First-principles data

With r²SCAN, we obtain for a defect pair of oxygen-site fluorine and a hydrogen interstitial defect in IGZO (space group P2/m) (long-range-ordered alloy) (remark: at or just beyond a band edge in HSE06) a (+2/0) CTL above the VBM of 2.19 eV.

With r²SCAN with HSE06 band edges, we obtain for neodymium-site zirconium in Nd2O5S2Ti2 (space group I4/mmm) (remark: further charges may be stable) a N_unpaired (excluding 4f, q = +1) of 0.00 and a N_unpaired (excluding 4f, q = 0) of 1.

Calculations on Ge on As's site in BeAs2 (space group C2/c) (site 8f at 0.24 0.31 0.25, in the growth that favours it most) with r²SCAN with HSE06 band edges yield a midgap formation energy of 0.75 eV.

Calculations on electron self-trapping in orthorhombic perovskite lanthanum indate with r²SCAN (remark: no self-trapped carrier was found) yield an E_trap of 0.00 eV.